Computed values

Within ωB97M-V//r2SCAN+rVV10, Co(CO)3(NO)/Si(100)-(2×1) with OH and H on opposite ends of each dimer and every OH on the same side of the row (coverage 0.85 per nm², reacted: CoC3HNO4 (with H from the surface, on Si)) (remark: not checked against measurements; other products may be lower) is found to have an adsorption energy of the reacted state relative to the gas-phase molecule (negative if exothermic) of -2.48 eV.
Within r2SCAN+rVV10//rev-vdW-DF2, adsorbed WHO2Cl on W(110) (remark: the same calculation in rev-vdW-DF2 missed its lab check; some starts fell apart, so it may be short-lived) is found to have a ΔE_form (ref. W(s), HCl(g), H2O(g), H2(g)) of -4.05 eV.
Within PBEsol, Zn segregated at the Σ5 (310)[001] symmetric tilt grain boundary in fcc Rh (one solute per 0.91 nm² of boundary area) (remark: only its sign in r2SCAN was checked against measurements) is found to have an effect of solute on work of separation, per solute atom, Rice-Wang (positive = cohesion-enhancing, negative = embrittling), ground-state solute site on either fracture surface of -0.88 eV.
Within transition-state theory on optB88-vdW//r2SCAN+rVV10, the reaction O-H* + Ti(NMe2)4 → O-Ti(NMe2)3* + HNMe2 (Ti(NMe2)4 = tetrakis(dimethylamido)titanium) at a full inhibitor layer of acetic acid (bound by AcOH + OH* → C2H3O2* + H2O; 3.4 per nm²), less one molecule per cell, on amorphous SiO2 surface bearing 4.1 OH groups per nm² (10 Pa gas pressure, 1.45 nm² cell) (remark: not checked against measurements; from a constrained structure, not a true saddle; one patch of a glass that a learned potential made; the slab has a lower form; with estimated vibrations) is found to have a lg(k/s⁻¹) for the reaction starting from the adsorbed state, 250 °C of 10.2, a log10 of the rate constant of the reverse reaction in s⁻¹ at 250 °C of 5.0 and a log10 of the reactive sticking probability at 250 °C of -0.1.
an H interstitial at the Σ3 (111)[1-10] symmetric tilt grain boundary of CsCl-type RuAl (boundary loaded with 3.24 solute atoms per nm²) was studied in PBEsol + Landauer transport (remark: the same calculation in r2SCAN missed its lab check on pure metals' clean boundaries; may not be converged), where its solute-induced increase in specific grain boundary resistance equals 0.11 fΩ m², its area-specific resistance equals 1.61 fΩ m², its R̄ equals 69.0 % and its Landauer conductance per unit area equals 0.4293 ×10¹⁵ S/m².
Within r2SCAN+rVV10, a full inhibitor layer of butylamine (bound by BuNH2 → C4H10N* + ½ H2) on clean Cu(111) (6.1 molecules per nm² in a 1.48 nm² surface cell) (remark: the full layer is unfavourable at 200 °C and 100 Pa) is found to have a mean N–Cu bond distance between adsorbate and surface of 1.99 Å, a mean Bader charge of the largest adsorbed fragment of a molecule of -0.48 e and a change in cell dipole moment relative to the uninhibited surface, positive with the positive end outward of 1.58 e Å.
Within r2SCAN+rVV10, the band of the Al-As stretch of AsH bonded to Al and C (mixed with the motion of the slab's own bonds; one mode per cell) at the reacting site after the step AsH2C(CH3)3(g) → AsHC(CH3)3* + H* (at two bonded surface atoms (bare Al and bare As)) on clean AlAs(110) (supercell cross-section 1.4 nm²) (remark: the product may have lower forms) is found to have a ⟨d⟩ of the stretching bonds of 2.463 Å, a bond-projected interatomic force constant in Cartesian coordinates of 6.8 eV/Å² and a proportion of the band due to the named motion of 59 %.
The Ga_Si-V_C complex in 4H-carborundum (hk configuration, Si(h) and C(k) sites, total magnetic moment 0 μ_B for q = +1 and 1 μ_B for q = 0) was studied in HISS (remark: such values missed their lab check), where its vertical emission energy for radiative electron capture at charge state +1 equals 0.74 eV, its optical ionization energy (vertical) for electron detrapping from charge 0 equals 1.80 eV, its vertical emission energy for radiative hole capture at charge state 0 equals 1.88 eV and its vertical optical transition energy for hole ionization at q = +1 equals 2.94 eV.